Computed values

PBE0-D3(BJ) on r2SCAN+rVV10 geometries gives the reaction Si-O + HCl → Si-Cl + H-O of one molecule with one Si-O bond in borosilicate glass with a 4:15 molar ratio of boron to silicon (model composition Si30B8O72) (one scissile bond of 1.62 Å selected for a low-lying transition state, with 4 O around the target Si and 2 Si around the leaving O, whose other bond is at 127° to it) (remark: the glass is a bond-switching model) a computed Γ-point band gap of the cell before the molecule is introduced of 8.28 eV, a computed Γ-point band gap of the supercell in the pre-reaction complex of 8.13 eV, a computed HOMO–LUMO gap of the transition-state cell at Γ of 7.02 eV and a computed Γ–Γ gap of the periodic cell in the product configuration of 7.97 eV.